First-principles data

DFT (r2SCAN) gives the (110) MnFe₂PdNi₂ surface (space group P4mm) (3.7 Å slab) a work function Φ of 4.5 eV.
HISS predicts that LiFeAl₂O₆ (space group C2/m) (remark: not the ground state) has a computed VBM–CBM gap of 3.2 eV.